## Pd₄Ni₂Si₃ (Amm2, no. 38), (010) slab, slab thickness = 5.3 Å
PBE results
WF: 4.58 eV